the potassium lanthanum tin oxide KLaSn₂O₆ [P4/mmm] (under biaxial strain of +2.4% in the (001) plane) was studied in DFT-r2SCAN, where its strain normal to the (001) plane equals -1.332 %.
barium triselenide [P4̄2₁m] (under biaxial strain of +0.75% in the (001) plane) was studied in DFT-r2SCAN, where its strain normal to the (001) plane equals -0.487 %.
the potassium gadolinium iridium selenide KGdIr₂Se₆ [P4/mmm] (under biaxial strain of -1.2% in the (001) plane) was studied in DFT-PBE, where its strain normal to the (001) plane equals 1.181 %.
Within DFT-PBEsol, YSc2InN4 [P4mm] (-2.25% biaxial strain in the (001) plane) is found to have a strain normal to the (001) plane of 2.361 %.
Within DFT-r2SCAN, CZTS [I4̄] (under biaxial strain of -1.6% in the (001) plane) is found to have a strain normal to the (001) plane of 1.972 %.
CuZnO2 [P-4m2] (+2% biaxial strain in the (001) plane) was studied in DFT (LDA), where its strain normal to the (001) plane equals -3.610 %.
Within DFT-PBEsol, Hf2N [P42/mnm] (+2.25% biaxial strain in the (001) plane) is found to have a strain normal to the (001) plane of -1.101 %.
the cesium lithium iron bromide Cs₄LiFeBr₈ [P4/mmm] (under biaxial strain of +4.5% in the (001) plane) was studied in DFT-PBEsol, where its strain normal to the (001) plane equals -3.518 %.
Within DFT-PBE, Ni4MnCu3 [I4/mmm] (+1.5% biaxial strain in the (001) plane) is found to have a strain normal to the (001) plane of -2.195 %.
the sodium lithium fluoride Na₄LiF₅ [I4/mmm] (under biaxial strain of -2% in the (001) plane) was studied in DFT-PBE, where its strain normal to the (001) plane equals 1.105 %.
chalcopyrite zinc silicon arsenide (under biaxial strain of -2% in the (001) plane) was studied in DFT-PBEsol, where its strain normal to the (001) plane equals 1.940 %.
TaRuCoAl [P4mm] (+0.75% biaxial strain in the (001) plane) was studied in DFT-PBEsol, where its strain normal to the (001) plane equals -0.502 %.
cristobalite-type BPO4 [I-4] (-1% biaxial strain in the (001) plane) was studied in DFT-PBE, where its strain normal to the (001) plane equals 0.551 %.
Within DFT-PBEsol, the indium gallium phosphide In₂GaP₃ [I4̄m2] (under biaxial strain of -2% in the (001) plane) is found to have a strain normal to the (001) plane of 2.040 %.
Within DFT-PBE, tetragonal tantalum [P4₂/mnm] (under biaxial strain of +1% in the (001) plane) is found to have a strain normal to the (001) plane of -0.946 %.
SnSi₆C₇ [I4̄m2] (under biaxial strain of +2% in the (001) plane) was studied in DFT-PBE, where its strain normal to the (001) plane equals -1.430 %.
Within DFT-r2SCAN, aluminium phosphate [I4̄] (under biaxial strain of -1.5% in the (001) plane) is found to have a strain normal to the (001) plane of 0.687 %.
the magnesium zinc oxide MgZnO₂ [P4/mmm] (under biaxial strain of -3% in the (001) plane) was studied in DFT-PBEsol, where its strain normal to the (001) plane equals 2.869 %.
LaMn₄Al₈ intermetallic [I4/mmm] (under biaxial strain of -0.75% in the (001) plane) was studied in DFT-PBEsol, where its strain normal to the (001) plane equals 0.296 %.
the lanthanum ruthenium aluminum oxide La₂RuAlO₆ [I4/m] (under biaxial strain of -1% in the (001) plane) was studied in DFT-PBEsol, where its strain normal to the (001) plane equals 0.816 %.
Within DFT-PBEsol, Pb4SnSe5 [I4/mmm] (-1.5% biaxial strain in the (001) plane) is found to have a strain normal to the (001) plane of 0.242 %.
Within DFT-PBEsol, the strontium titanium niobium oxide Sr₂TiNbO₆ [P4/mmm] (under biaxial strain of +1% in the (001) plane) is found to have a strain normal to the (001) plane of -0.510 %.
the zirconium titanium nitride ZrTiN₂ [P4/mmm] (under biaxial strain of -0.8% in the (001) plane) was studied in DFT-PBEsol, where its strain normal to the (001) plane equals 0.287 %.
ZrSi₄GeN₈ [I4̄] (under biaxial strain of -0.8% in the (001) plane) was studied in DFT-r2SCAN, where its strain normal to the (001) plane equals 1.341 %.
Within DFT-PBE, the copper indium gallium selenide Cu₂InGaSe₄ [I4̄] (under biaxial strain of -1.5% in the (001) plane) is found to have a strain normal to the (001) plane of 1.829 %.
the copper gallium iodide CuGaI₄ [I4̄] (under biaxial strain of +2.25% in the (001) plane) was studied in DFT-PBEsol, where its strain normal to the (001) plane equals -1.910 %.
CdZn3S2Te2 [P-4m2] (+0.8% biaxial strain in the (001) plane) was studied in DFT-PBE, where its strain normal to the (001) plane equals -0.884 %.
Within DFT-PBEsol, In₅As₃Sb₂ [I4̄m2] (under biaxial strain of -0.8% in the (001) plane) is found to have a strain normal to the (001) plane of 0.898 %.
the hafnium germanide Hf₂Ge [I4/mcm] (under biaxial strain of +1% in the (001) plane) was studied in DFT-PBE, where its strain normal to the (001) plane equals -0.611 %.
Na₂Ni₂CS [P4mm] (under biaxial strain of +2% in the (001) plane) was studied in DFT-PBEsol, where its strain normal to the (001) plane equals -2.617 %.
Tl₃GeF₇ [P4/mbm] (under biaxial strain of -1.6% in the (001) plane) was studied in DFT-r2SCAN, where its strain normal to the (001) plane equals 1.733 %.
Within DFT-PBEsol, the potassium aluminum telluride KAlTe₂ [I4/mcm] (under biaxial strain of -2% in the (001) plane) is found to have a strain normal to the (001) plane of 0.626 %.